Calculated properties

formula	symmetry	case	theory	remark	result
Fe3Pt2Ni5	P4/mmm	Al substituting for Ni (site 2 of 3), 5% Al	DFT (PBEsol)	-	electronic density of states near the Fermi level (within about 0.4 eV) 1.063 states/eV per atom; electron spin polarization in an energy window around E_F -38.11 %; net μ_spin per cell 44.58 μB; maximum spin magnetic moment on a single atom 2.737 μB
InCu₆O₈	Fm3̄m, cubic	-	LDA+U	-	electronic density of states near the Fermi level (within about 0.4 eV) 0.419 states/eV per atom
Cu3Al	P63/mmc	neutral H interstitial, 24-atom cell	TPSS	-	electronic density of states near the Fermi level (within about 0.4 eV) 0.286 states/eV per atom
ZnCrZr₂	P4/mmm, tetragonal	point defect Ti_Cr, 1 out of 8	r²SCAN+rVV10	-	electronic density of states near the Fermi level (within about 0.4 eV) 0.807 states/eV per atom; electron spin polarization in an energy window around E_F -24.40 %; net μ_spin per cell 14.76 μB; maximum spin magnetic moment on a single atom 2.720 μB
SnLa₆O₁₂	R3̄, rhombohedral	point defect Laᵢ⁰, cell size N_atoms = 38	AM05	-	electronic density of states near the Fermi level (within about 0.4 eV) 0.760 states/eV per atom
Pt₈Y₂P	Cm, monoclinic	point defect Va_Pt⁰ (site 5 of 5), cell size N_atoms = 33	HSE06 hybrid DFT	-	electronic density of states near the Fermi level (within about 0.4 eV) 0.365 states/eV per atom
Au5Ag2	P-1	-	r2SCAN meta-GGA	-	electronic density of states near the Fermi level (within about 0.4 eV) 0.259 states/eV per atom
GaAu₂Mn	Fm3̄m, cubic	point defect Cd_Ga, 1 out of 8	AM05	-	electronic density of states near the Fermi level (within about 0.4 eV) 0.423 states/eV per atom; electron spin polarization in an energy window around E_F -22.58 %; net μ_spin per cell 32.21 μB; maximum spin magnetic moment on a single atom 3.851 μB
WV₃Ta₂	R3̄m, rhombohedral	-	r2SCAN meta-GGA	doubtful: the average over energy may be far from the value at the Fermi level itself, and can even change the other way	electronic density of states near the Fermi level (within about 0.4 eV) 0.699 states/eV per atom
W₃Ta₃S₆SbTe₅	Cm, monoclinic	two widely spaced dopants	HSE06+D3(BJ)	-	electronic density of states near the Fermi level (within about 0.4 eV) 0.378 states/eV per atom
Ti3Ru2Cu	P4/mmm	neutral Cu-on-Ti antisite (next to 8 Ru), 24-atom cell	r2SCAN meta-GGA	-	electronic density of states near the Fermi level (within about 0.4 eV) 0.687 states/eV per atom
CuPt₃Ca₂	R3̄m, rhombohedral	point defect Pt_Cu⁰, cell size N_atoms = 24	HSE06 hybrid DFT	-	electronic density of states near the Fermi level (within about 0.4 eV) 0.416 states/eV per atom
NiCo₂TiSi₂	P2₁/m, monoclinic	point defect Cᵢ⁰, cell size N_atoms = 24	DFT (PBEsol)	-	electronic density of states near the Fermi level (within about 0.4 eV) 0.611 states/eV per atom
YSc3Zn8	P3m1	neutral Y-on-Zn antisite (site 4 of 4), 36-atom cell	DFT-LDA	-	electronic density of states near the Fermi level (within about 0.4 eV) 0.840 states/eV per atom
AuBaGe	P6₃/mmc, hexagonal	point defect Rb_Ba, 12.5% Rb substitution	DFT-LDA	-	electronic density of states near the Fermi level (within about 0.4 eV) 0.687 states/eV per atom
AlAg₂Ti₃	P4/mmm, tetragonal	-	HSEsol	doubtful: the cells may be in different spin or electronic states, so their differences needn't come from the stated change	electronic density of states near the Fermi level (within about 0.4 eV) 0.548 states/eV per atom
ordered BaIrSn₀.₅Si₀.₅	P4mm, tetragonal	point defect Ge_Sn, 1 out of 4	DFT (PBEsol)	-	electronic density of states near the Fermi level (within about 0.4 eV) 0.597 states/eV per atom
Co₅Rh₂Ir	I4/mmm, tetragonal	-	r2SCAN meta-GGA	-	electronic density of states near the Fermi level (within about 0.4 eV) 0.918 states/eV per atom; electron spin polarization in an energy window around E_F -46.97 %; maximum spin magnetic moment on a single atom 2.099 μB
Sn₈AgAu₄Pd₃	P3̄m1, trigonal	point defect Ag_Au⁰ (next to 1 Ag, 1 Pd and 6 Sn), cell size N_atoms = 48	SOGGA	-	electronic density of states near the Fermi level (within about 0.4 eV) 0.376 states/eV per atom
RuO₂	P4₂/mnm, tetragonal	point defect Re_Ru, 1 out of 8	r2SCAN meta-GGA	doubtful: the cells may be in different spin or electronic states, so their differences needn't come from the stated change	electronic density of states near the Fermi level (within about 0.4 eV) 0.426 states/eV per atom; net μ_spin per cell 0.021 μB; maximum spin magnetic moment on a single atom 0.811 μB
CuGe₂P₃	Imm2, orthorhombic	-	HSE06 hybrid DFT	-	electronic density of states near the Fermi level (within about 0.4 eV) 0.024 states/eV per atom
Mo12PtGe3	Pmmm	-	HSE06 hybrid DFT	-	electronic density of states near the Fermi level (within about 0.4 eV) 0.405 states/eV per atom
CoGdC	P4₂/mmc, tetragonal	point defect N_C, 1 out of 8	HSE06 hybrid DFT	-	electronic density of states near the Fermi level (within about 0.4 eV) 0.208 states/eV per atom; electron spin polarization in an energy window around E_F -1.92 %; net μ_spin per cell 69.33 μB; maximum spin magnetic moment on a single atom 6.961 μB
Fe₃As	Pm3̄n, cubic	point defect Al_As, 1 out of 8	SCAN+rVV10	-	electronic density of states near the Fermi level (within about 0.4 eV) 0.479 states/eV per atom; electron spin polarization in an energy window around E_F -49.48 %; maximum spin magnetic moment on a single atom 2.596 μB